Simulation summary

Task: estimate the r2SCAN+rVV10 result for K3Sr2NpS6 (C2/m).
Answer: Bader partial charge averaged over K sites 0.81 e, Bader partial charge averaged over Sr sites 1.52 e, Bader partial charge averaged over Np sites 2.08 e and Bader partial charge averaged over S sites -1.26 e

Q: What does r2SCAN give for the Ca-Pd-Au compound Ca$_4$PdAu$_3$ (I4/mmm)?
A: The Bader partial charge averaged over Ca sites is 1.37 e, the Bader partial charge averaged over Pd sites is -1.33 e and the Bader partial charge averaged over Au sites is -1.39 e.

Task: estimate the r2SCAN+rVV10 result for Sr$_2$Ge$_2$Sb (P4/mbm).
Answer: Bader partial charge averaged over Sr sites 1.35 e, Bader partial charge averaged over Ge sites -1.01 e and Bader partial charge averaged over Sb sites -0.68 e

Task: estimate the r2SCAN+rVV10 result for LaAuSe$_2$ (lanthanum gold selenide) (Pbcm).
Answer: Bader partial charge averaged over La sites 1.84 e, Bader partial charge averaged over Au sites -0.17 e and Bader partial charge averaged over Se sites -0.83 e

Q: What does r2SCAN give for MgNiPt2 (Cmmm)?
A: The Bader partial charge averaged over Mg sites is 1.63 e, the Bader partial charge averaged over Ni sites is 0.33 e and the Bader partial charge averaged over Pt sites is -0.98 e.

Task: estimate the r2SCAN result for ordered Ba$_{0.25}$Sr$_{0.5}$Ca$_{0.25}$ (Fm$\bar{3}$m).
Answer: Bader partial charge averaged over Ba sites 0.44 e, Bader partial charge averaged over Sr sites 0.50 e and Bader partial charge averaged over Ca sites -1.43 e

Task: estimate the r2SCAN result for Nb$_5$Si$_2$Sb (I4/mcm).
Answer: Bader partial charge averaged over Nb sites 0.74 e, Bader partial charge averaged over Si sites -1.20 e and Bader partial charge averaged over Sb sites -1.29 e

Task: estimate the r2SCAN result for GdRuO4 (P-1).
Answer: Bader partial charge averaged over Gd sites 2.21 e, Bader partial charge averaged over Ru sites 2.15 e and Bader partial charge averaged over O sites -1.09 e

Task: estimate the r2SCAN+rVV10 result for Ag2Te (P4212).
Answer: Bader partial charge averaged over Ag sites 0.11 e and Bader partial charge averaged over Te sites -0.21 e

Task: estimate the r2SCAN result for ordered SrMg$_{0.5}$Zn$_{2.5}$ (Cmcm).
Answer: Bader partial charge averaged over Sr sites 1.30 e, Bader partial charge averaged over Mg sites 0.63 e and Bader partial charge averaged over Zn sites -0.64 e

Q: What does r2SCAN give for WPt6Cu5 (Cmmm)?
A: The Bader partial charge averaged over W sites is 1.42 e, the Bader partial charge averaged over Pt sites is -0.53 e and the Bader partial charge averaged over Cu sites is 0.35 e.

Task: estimate the r2SCAN result for the Sc-Mg-Ru compound Sc$_2$Mg$_3$Ru (P4/mmm).
Answer: Bader partial charge averaged over Sc sites 1.35 e, Bader partial charge averaged over Mg sites -0.11 e and Bader partial charge averaged over Ru sites -2.37 e

Q: What does r2SCAN give for the Nb-Pt-Be compound NbPt$_4$Be$_3$ (P4/mmm)?
A: The Bader partial charge averaged over Nb sites is 1.13 e, the Bader partial charge averaged over Pt sites is -1.51 e and the Bader partial charge averaged over Be sites is 1.64 e.

Task: estimate the r2SCAN+rVV10 result for the La-Y-Cu-Bi compound LaYCu$_2$Bi$_4$ (P4mm).
Answer: Bader partial charge averaged over La sites 1.44 e, Bader partial charge averaged over Y sites 1.65 e, Bader partial charge averaged over Cu sites -0.22 e and Bader partial charge averaged over Bi sites -0.66 e

Task: estimate the r2SCAN result for Cu2ZnAl (P4/mmm).
Answer: Bader partial charge averaged over Cu sites -0.84 e, Bader partial charge averaged over Zn sites 0.13 e and Bader partial charge averaged over Al sites 1.54 e

Task: estimate the r2SCAN result for the Ti-Nb-Ni compound TiNbNi (Fddd).
Answer: Bader partial charge averaged over Ti sites 1.16 e, Bader partial charge averaged over Nb sites 0.18 e and Bader partial charge averaged over Ni sites -1.34 e

Q: What does r2SCAN give for Li$_2$Cu$_2$ZrSe$_4$ (lithium copper zirconium selenide) (C2/m)?
A: The Bader partial charge averaged over Li sites is 0.90 e, the Bader partial charge averaged over Cu sites is 0.36 e, the Bader partial charge averaged over Zr sites is 2.00 e and the Bader partial charge averaged over Se sites is -1.13 e.

Q: What does r2SCAN give for SrPt$_4$Si$_4$ (strontium platinum silicide) (I422)?
A: The Bader partial charge averaged over Sr sites is 1.49 e, the Bader partial charge averaged over Pt sites is -1.56 e and the Bader partial charge averaged over Si sites is 1.19 e.

Q: What does r2SCAN give for Ca$_2$Pd$_3$PtAs$_4$ (calcium palladium platinum arsenide) (P$\bar{4}$m2)?
A: The Bader partial charge averaged over Ca sites is 1.47 e, the Bader partial charge averaged over Pd sites is -0.42 e, the Bader partial charge averaged over Pt sites is -0.68 e and the Bader partial charge averaged over As sites is -0.25 e.

Q: What does r2SCAN give for Co$_2$N (dicobalt nitride) (Pnnm)?
A: The Bader partial charge averaged over Co sites is 0.63 e and the Bader partial charge averaged over N sites is -1.26 e.

Task: estimate the r2SCAN+rVV10 result for BaTaNbS6 (P3).
Answer: Bader partial charge averaged over Ba sites 1.57 e, Bader partial charge averaged over Ta sites 2.21 e, Bader partial charge averaged over Nb sites 2.04 e and Bader partial charge averaged over S sites -0.97 e

Q: What does r2SCAN+rVV10 give for MnThTe$_3$ (manganese thorium telluride) (Cmcm)?
A: The Bader partial charge averaged over Mn sites is 1.01 e, the Bader partial charge averaged over Th sites is 1.99 e and the Bader partial charge averaged over Te sites is -1.00 e.

Task: estimate the r2SCAN+rVV10 result for TaSe$_2$ (tantalum(IV) selenide) (P$\bar{1}$).
Answer: Bader partial charge averaged over Ta sites 1.69 e and Bader partial charge averaged over Se sites -0.84 e

Task: estimate the r2SCAN+U result for Cu2NiO4 (C2/c).
Answer: Bader partial charge averaged over Cu sites 1.20 e, Bader partial charge averaged over Ni sites 1.40 e and Bader partial charge averaged over O sites -0.95 e

Task: estimate the r2SCAN result for Sc4PbC2Bi (P-6m2).
Answer: Bader partial charge averaged over Sc sites 1.63 e, Bader partial charge averaged over Pb sites -1.02 e, Bader partial charge averaged over C sites -2.29 e and Bader partial charge averaged over Bi sites -0.93 e

Task: estimate the r2SCAN+rVV10 result for Cs$_2$HfBr$_4$Cl$_2$ (C2/m).
Answer: Bader partial charge averaged over Cs sites 0.87 e, Bader partial charge averaged over Hf sites 2.39 e, Bader partial charge averaged over Br sites -0.67 e and Bader partial charge averaged over Cl sites -0.71 e

Task: estimate the r2SCAN result for the Pt-Au-In compound PtAuIn$_4$ (P4/mmm).
Answer: Bader partial charge averaged over Pt sites -1.35 e, Bader partial charge averaged over Au sites -1.15 e and Bader partial charge averaged over In sites 0.62 e

Task: estimate the r2SCAN+rVV10 result for NbBr4 (C2/m).
Answer: Bader partial charge averaged over Nb sites 1.87 e and Bader partial charge averaged over Br sites -0.47 e

Q: What does r2SCAN give for the Hf-Pt-In compound Hf$_3$Pt$_{12}$In (P4/mmm)?
A: The Bader partial charge averaged over Hf sites is 2.00 e, the Bader partial charge averaged over Pt sites is -0.59 e and the Bader partial charge averaged over In sites is 1.10 e.

Task: estimate the r2SCAN result for the La-Ru-Sn compound LaRuSn$_2$ (Cmcm).
Answer: Bader partial charge averaged over La sites 1.54 e, Bader partial charge averaged over Ru sites -1.06 e and Bader partial charge averaged over Sn sites -0.24 e

Q: What does r2SCAN give for Cs$_2$AgScF$_6$ (cesium silver scandium fluoride) (Fm$\bar{3}$m)?
A: The Bader partial charge averaged over Cs sites is 0.92 e, the Bader partial charge averaged over Ag sites is 0.80 e, the Bader partial charge averaged over Sc sites is 2.22 e and the Bader partial charge averaged over F sites is -0.81 e.

Task: estimate the r2SCAN+U result for KAgPuCl6 (P-31c).
Answer: Bader partial charge averaged over K sites 0.89 e, Bader partial charge averaged over Ag sites 0.65 e, Bader partial charge averaged over Pu sites 2.31 e and Bader partial charge averaged over Cl sites -0.64 e